First-principles data

Crystal; Space group; Case; Functional; Remark; Result
Au2IrMg3; P4/mmm; (110) surface, 4.4 Å film; r2SCAN; -; surface energy σ 1.17 J m⁻²
BaB2GeO6; R-3; sulfur substituting for oxygen, 1 in 24; r2SCAN+rVV10; -; ΔE_sub 4.06 eV
GaIr3Ni3Fe5; C2; -; PET-OMat-S (machine-learned potential); -; E_form -0.10 eV per atom
ordered In0.5Ga0.5Sb; Pmc21; tin substituting for indium, 1 in 8; HSE06; -; calculated electronic gap between occupied and empty levels 0.000 eV
Zn2Hg2CdSe5; R3m; (11-20) surface, 8.4 Å film; r2SCAN; -; ionisation energy 5.82 eV
Ga4IrRu2Sr; R-3m; neutral iridium vacancy, 32-atom cell, from the pure elements; rev-vdW-DF2; doubtful: it includes the strain energy of another functional's geometry; defect formation enthalpy ΔH_f 0.61 eV
AlCr2VB4; Pmmm; neutral oxygen interstitial defect, 32-atom cell, from the pure elements; PBEsol; -; defect formation enthalpy ΔH_f -1.59 eV
Co4Pt3Ni; Immm; (010) surface, 5.6 Å film; PBEsol; -; "average nearest-neighbor distance ⟨d_NN⟩ 2.504 Å; slab thickness between the outermost nuclei 3.878 Å; shortest interatomic distance d_min 2.451 Å"
CdBeSe2; Pmn21; (100) surface, 11.7 Å film; PBEsol; -; E_vac − E_CBM 3.84 eV
Ti2WCr3; P4/mmm; -; rev-vdW-DF2; -; net spin moment 0.23 μB/atom
CuLaBaO4; Fmm2; -; r2SCAN; -; cell volume per atom 14.0 Å³/atom
V3Ta2Hf2C7; R3m; nitrogen substituting for carbon (site 5 of 7), 4.76% N; r2SCAN+SOC; -; DOS near E_F (about ±0.4 eV) 0.334 states/eV per atom
Cr3Si-type AlNb3; -; cadmium substituting for aluminum, 25% Cd; MVS; -; DOS near E_F (about ±0.4 eV) 1.148 states/eV per atom
RhCo; I41/amd; (110) surface, 7.7 Å film; PBEsol; -; calculated energy band gap 0.00 eV
In4ZnPd; P4/mmm; -; r2SCAN; -; calculated energy band gap 0.00 eV
ZnIr3Fe2; P4/mmm; (110) surface, 3.8 Å film; PET-OMat-S (machine-learned potential); -; surface energy σ 2.46 J m⁻²